Calculated properties

compound; space group; functional; remark; incompressibility [GPa]
Ga2PbBr6; R3; LDA; -; 21
Sc6RuCo; I4/mmm; PBEsol; -; 74
Ba2EuCu6Al3; C2/m; PET-OMat-S (machine-learned potential); -; 50
NaBaAgSnS4; I-4; PBEsol; -; 40
Al4Se3S3; Cm; PET-OMat-S+D3(BJ) (machine-learned potential); -; 38
KSnH; P21/m; PBEsol; -; 16
B2 YAl; -; vdW-DF-cx; -; 66
Ti3CrN4; R-3m; PBEsol; -; 297
Hf5AlPb2; I4/mcm; PET-MAD-S 1.6 (machine-learned potential); -; 102
Pd3Al; P4/mbm; EAM (force field); doubtful; 153
Ag2HgSnS3Te; Cm; PBEsol; -; 51
Cu2NiAlTe4; I-42m; PET-OMat-S (machine-learned potential); -; 54